{"compound": "Cr1 Te6 V2", "space_group": "C2/m", "method": "MS-B86bl", "remark": "doubtful: it includes the strain energy of another functional's geometry", "enthalpy of formation [eV per atom]": -0.3}
{"compound": "Cd1 Hg3 Te4", "space_group": "Pmn2_1", "system": "-1.5% biaxial strain in the (001) plane", "method": "r2SCAN", "d_max from Te to its first coordination shell [Å]": 2.839, "(001) out-of-plane strain [%]": 1.124}
{"compound": "Cl4 Li2 Mn1", "space_group": "I-4", "method": "TASK", "largest on-site spin moment [μ_B]": 4.519}
{"compound": "Zn3S2Se", "space_group": "P63mc", "system": "at 2 GPa", "method": "Stillinger-Weber (force field)", "volume [Å^3/atom]": 20}
{"compound": "Sc3 Te4", "space_group": "I-43d", "method": "PBEsol", "mass per unit volume [g/cm³]": 6.189, "nearest-neighbor distance averaged over all atoms [Å]": 2.919, "unit-cell parameter a [Å]": 8.847, "⟨d_NN⟩ (Sc site, 8-fold coordination) [Å]": 3.068}
{"compound": "Ag1 Cl5 Na4", "space_group": "Immm", "method": "LDA", "volume [Å^3/atom]": 20}
{"compound": "Al1 Hf1 O6 Ta1", "space_group": "P4_2nm", "system": "on the lattice of AlGeTaO6", "method": "TM", "harmonic mean of the directional hole effective masses [mₑ]": 1.841}
{"compound": "Co1 Fe1 Si1", "space_group": "Pnma", "method": "HISS", "electronic DOS in a window of about ±0.4 eV centered on the Fermi energy [states/eV per atom]": 0.240, "near-E_F spin polarization [%]": -27.31, "largest on-site spin moment [μ_B]": 2.916}
{"compound": "Al1 Co1 Li1 Nb1", "space_group": "F-43m", "method": "PBEsol", "k (193 nm)": 2.522, "linear birefringence (e-ray index minus o-ray index)": 0.000}
{"compound": "GdInSe2", "space_group": "R-3m", "method": "HSE06", "volume [Å^3/atom]": 29}
{"compound": "C4 Ta3 Zr1", "space_group": "Pm-3m", "method": "MS2", "electronic DOS in a window of about ±0.2 eV centered on the Fermi energy [states/eV per atom]": 0.279}
{"compound": "Au2 C1 O3", "space_group": "P2_1/m", "method": "r2SCAN", "lowest optical-branch frequency at the BZ center (negative for an imaginary mode) [cm^-1]": 28.86}
{"compound": "Cr2 Mo4 Ta3", "space_group": "P-3m1", "system": "+0.75% uniaxial strain along [1-100]", "method": "HSE06", "volume [Å^3/atom]": 15}
{"compound": "GaVSe4", "space_group": "P1", "method": "PBEsol", "calculated energy band gap [eV]": 0.0}
{"compound": "BaAs2O4", "space_group": "R-3m", "method": "HSE06+D3", "calculated energy band gap [eV]": 3.3}
{"compound": "SrAgGe3", "space_group": "I4mm", "method": "PET-OMAD-S (machine-learned potential)", "remark": "without LO-TO splitting", "top zone-centre optical mode [cm^-1]": 210}